Calculated properties

- orthorhombic Cu₂CdSiSe₂Te₂ in Fmm2, no. 42: DFT-HSE06 computed widest gap near the Fermi level 1.190 eV, computed gap between filled and empty levels 1.190 eV
- YScAgCu, (110)-oriented slab, around 10 angstroms thick, outermost yttrium swapped out for lutetium: DFT-PBEsol mean distance to the nearest neighbour 2.733 Å, height between the outermost atoms 7.620 Å, distance from a replaced site to the nearest atom of the rest of the film 2.718 Å
- D022 MoNi₃(1 0 0) surface, 7.1 Å thick film: DFT-PBEsol density of states within about 0.2 eV of the Fermi level 0.891 states/eV per atom
- Lu3ScNi2Ga2 in I4mm: SevenNet-0 (machine-learned potential) formation energy -0.54 eV/atom